Crystal  Symmetry  System  Functional  Remark  Formation energy [eV]
SiO2  P1  neutral O vacancy (site 6 of 8), 24-atom cell, Si-rich  vdW-DF-C09  doubtful: it includes the strain energy of another functional's geometry  1.2
orthorhombic ScInN2  Pmmn  neutral missing nitrogen atom (next to 4 In and 2 Sc), 32-atom cell, from the pure elements  LDA  doubtful: it includes the strain energy of another functional's geometry  2.7
trigonal HfZrTiN3  P3m1  neutral missing zirconium atom, 24-atom cell, from the pure elements  PBE  -  2.5
orthorhombic TiTa2NbAl12  Pmmm  neutral niobium antisite on the aluminum site (site 5 of 6), 32-atom cell, from the pure elements  PET-OMat-S (machine-learned potential)  -  1.0
rhombohedral CdZnTe2  R3m  neutral missing tellurium atom (next to 3 Cd and 1 Zn), 28-atom cell, from the pure elements  PBEsol+D3(BJ)  doubtful: it includes the strain energy of another functional's geometry  3.1
Pt3S2Se4  P3m1  neutral Pt vacancy (site 2 of 3), 36-atom cell, from the pure elements  r2SCAN  doubtful: it includes the strain energy of another functional's geometry  3.1
orthorhombic WMo7N8  Pmm2  neutral missing molybdenum atom (site 5 of 5), 32-atom cell, from the pure elements  r2SCAN  -  -0.1
monoclinic Sn4SiGe3  Pm  neutral missing germanium atom (site 3 of 3), 32-atom cell, from the pure elements  PBE  doubtful: it includes the strain energy of another functional's geometry  1.2
Pb2CdS2Se  P-3m1  neutral Se vacancy, 24-atom cell, from the pure elements  AM05  doubtful: it includes the strain energy of another functional's geometry  2.0
monoclinic SnGePAs  Cm  neutral germanium self-interstitial, 36-atom cell, from the pure elements  PBEsol  doubtful  1.4
rhombohedral SnPt2Se6  R-3  neutral selenium antisite on the tin site, 36-atom cell, from the pure elements  optB88-vdW  doubtful: it includes the strain energy of another functional's geometry  1.4
rhombohedral InScZnO4  R3m  neutral indium antisite on the zinc site, 49-atom cell, from the pure elements  PBEsol  -  0.6